Calculated properties

A neutral S vacancy (next to 3 Mn) in TaMn2S6 (space group C2/m) (27-atom cell, from the pure elements) was studied in r²SCAN+rVV10, where its E$_{form}$ equals 1.17 eV.
The $\mathrm{V_{Al}}^{0}$ defect (next to 9 Al and 2 Co) in orthorhombic FeCoAl$_{12}$ (space group Amm2, no. 38) (simulation box of 28 atoms) was studied in GGA-PBEsol, where its density of electronic states g(E) within roughly 0.4 eV on either side of the Fermi level equals 0.340 states/eV per atom.
Within r²SCAN, the $\mathrm{Ag_{Mo}}$ defect in orthorhombic MoP$_2$ (space group Cmc2$_1$, no. 36) (12.5% Ag substitution) is found to have a density of electronic states g(E) within roughly 0.4 eV on either side of the Fermi level of 0.264 states/eV per atom.
Within r²SCAN, the $\mathrm{Pb_{Ga}}$ defect in orthorhombic ordered LaGa$_{0.5}$Al$_{2.5}$ (space group Amm2, no. 38) (substituted fraction x = 1/4) is found to have a density of electronic states g(E) within roughly 0.4 eV on either side of the Fermi level of 0.296 states/eV per atom.